Computed values

crystal & symmetry & method & result \\
\hline
Ca$_{2}$Ni$_{3}$PtGe$_{4}$ & P$\bar{4}$m2 & r2SCAN & cell volume per atom 16.6 Å³ per atom \\
Hf$_{2}$ZnAs & P2$_{1}$/m & r2SCAN & principal EFG component V$_{zz}$ at the Zn site -5.25 ×10²¹ V/m²; Zn quadrupolar asymmetry parameter η$_{Q}$ 0.46; absolute value of eQV_zz/h at the zinc nucleus 15.5 MHz; maximum zinc nuclear quadrupole resonance (NQR) frequency 4.47 MHz; principal EFG component V$_{zz}$ at the As site 4.58 ×10²¹ V/m²; As quadrupolar asymmetry parameter η$_{Q}$ 0.52 \\